crystal	symmetry	system	method	remark	isotropic ¹¹B hyperfine coupling constant [MHz]	A_dip(¹¹B) (A∥ = A_iso + 2A_dip) [MHz]	¹¹B quadrupolar coupling constant CQ [MHz]	∫(ρ↑ − ρ↓) dV over the atom's Voronoi cell [electrons]
h-BN	P63/mmc	interstitial H, at the measured lattice, charge 0, spin 1/2, about C3v symmetry, nucleus: B with 1 H at 1.37 Å and 3 N at 1.48 Å, 1.37 Å from the atom with the most spin	DD-PBE0 on HSE06 geometries	this charge is never the stable one	-28.3	8.91	1.97	0.023
α-quartz SiO2	P3221	P-B pair (P_Si–B_Si), charge +1, spin 1/2, about C1 symmetry, nucleus: B with 4 O at 1.39 to 1.51 Å, part of the defect, 1.47 Å from the atom with the most spin	DD-PBE0 on HSE06 geometries	-	-22.7	-2.55	-1.23	-0.023
4H-SiC	P63mc	O-B pair (O_i–B_C), 4H polytype, charge +2, spin 1/2, on the quasi-cubic site of C, about Cs symmetry, nucleus: B with 1 O at 1.32 Å and 2 Si at 1.96 Å, part of the defect and with the most spin	PBEsol on HSE06 geometries	-	-3.56	20.4	4.45	0.227